First-principles data

| formula | space group | functional | harmonic mean of the directional hole effective masses [m_e] | shear modulus (VRH average) [GPa] | Young's modulus (Voigt–Reuss–Hill average) [GPa] | frequency of the highest optical mode at Γ in the computed cell [cm⁻¹] | energy of mixing ΔE<sub>mix</sub> (reference states: Cs<sub>2</sub>ZnSnTe<sub>4</sub> and Cs<sub>2</sub>ZnSnSe<sub>4</sub>, both in space group I-42m) [meV/atom] | Voigt-Reuss-Hill Poisson ratio ν<sub>VRH</sub> |
|---|---|---|---|---|---|---|---|---|
| SnZnCs<sub>2</sub>TeSe<sub>3</sub> | Cm | GGA-PBEsol | 0.508 | 10.78 | 27.49 | 234.0 | 7.581 | 0.275 |